First-principles data

optB88-vdW//r²SCAN+rVV10 predicts that the reaction Mo(C6H6)(C6H6·H)* + H2 → MoH(C6H6)(C6H6·H)* + H* (with that H on an atom that held the fragment, and then MoC12H14 leaves to the gas) on amorphous SiO2 with 4.1 OH per nm², carrying the product of O-H* + Mo(C6H6)2 → O-Mo(C6H6)(C6H6·H)* (1.45 nm² cell) (remark: not checked against measurements; a lower path may exist; one patch of a glass that a learned potential made; the precursor's own reaction is doubtful; the slab has a lower form) has an energy barrier with respect to the adsorbed state of 0.68 eV and a transition-state energy relative to the separated reactants of 0.57 eV. HSE06-D3(BJ)//r²SCAN+rVV10 gives the reaction Si-H* + SiMe3(NMe2) → Si-SiMe3* + HNMe2 (SiMe3(NMe2) = (dimethylamino)trimethylsilane) on H-terminated Si(110) (one H per top-layer Si atom) (1.25 nm² cell) (remark: r2SCAN+rVV10 missed its lab check on barriers; a higher saddle may lie on the way; the saddle covers only part of the step) an energy barrier with respect to the adsorbed state of 1.56 eV and a transition-state energy relative to the separated reactants of 1.04 eV.